monoclinic SrSnS2 (Pm), same cell size and shape as SrGeS2; ωB97X; calculated bandgap energy: 4.93 eV
NiAl2 (Fm-3m); GGA-PBEsol; wavenumber of the lowest-lying optical phonon at the Brillouin zone centre (negative if imaginary): 278.8 cm^-1
trigonal SrMg2Bi2 (P-3m1); HSE; calculated bandgap energy: 1.10 eV
monoclinic ScBiSb2Se2Te4 (Pm); rVV10 (remark: doubtful); hole eff. mass (directional harmonic avg.): 0.201 mₑ
hexagonal RuCo5 (P-62m); GGA-PBEsol; wavenumber of the lowest-lying optical phonon at the Brillouin zone centre (negative if imaginary): 181.2 cm^-1
Ba3MgO4 (Pm-3m); DFT-LDA; hole eff. mass (directional harmonic avg.): 0.783 mₑ; G_VRH: 45.41 GPa; VRH Young's modulus: 117.0 GPa; highest Γ-point phonon frequency of the simulation cell: 301.3 cm^-1; VRH Poisson's ratio: 0.288; speed of sound (longitudinal, polycrystalline): 5.207 km s⁻¹
TiNb (Imma); SOGGA; density of states N(E) averaged over approximately EF ± 0.2 eV: 1.581 states/eV per atom; average electron speed at the Fermi level: 3.070 10⁵ m/s
monoclinic Hf2PtSe2S2Te2 (Cm); PET-MAD-S 1.6+D3(BJ) (machine-learned potential); formation enthalpy: -1.06 eV per atom
Ba2BiSbO6 (R-3), -2% biaxial strain in the (0001) plane; r²SCAN; wavenumber of the lowest-lying optical phonon at the Brillouin zone centre (negative if imaginary): -62.17 cm^-1; direction-averaged optical dielectric constant: 4.867; directionally averaged long-wavelength refractive index: 2.206; signed birefringence (nε − nω): 0.010
monoclinic Fr2Tl2I3Br (Pm); HSE; calculated bandgap energy: 3.59 eV
tetragonal BiSeO (I4/mmm), +1% uniaxial strain parallel to [001]; GGA-PBEsol; atomic volume: 20.4 Å³/atom
triclinic Cs2Zn3Zr2S8 (P-1); DD-PBE0; calculated bandgap energy: 3.29 eV
monoclinic Ba5SrS2Se4 (C2/m); MACE-MPA-0+D3(BJ) (machine-learned potential); K0: 43 GPa
orthorhombic VNb (Cmmm); LDA (VWN); density of states N(E) averaged over approximately EF ± 0.2 eV: 1.535 states/eV per atom; average electron speed at the Fermi level: 4.186 10⁵ m/s
rhombohedral ZnHfO3 (R-3); PET-MAD-S 1.6 (machine-learned potential); wavenumber of the lowest-lying optical phonon at the Brillouin zone centre (negative if imaginary): 114.1 cm^-1; directionally averaged lattice thermal conductivity κL at room temperature: 4.663 W m⁻¹ K⁻¹; basal-plane (⊥ c) lattice thermal conductivity at room temperature: 4.805 W m⁻¹ K⁻¹; c-axis lattice thermal conductivity at room temperature: 4.380 W m⁻¹ K⁻¹; mean phonon thermal conductivity κph at room temperature, excluding phonon-isotope scattering: 4.683 W m⁻¹ K⁻¹
tetragonal AgTl4AlSe8 (P-42m); SevenNet-l3i5 (machine-learned potential) (remark: without LO-TO splitting); highest-frequency Γ mode without LO–TO splitting: 328 cm^-1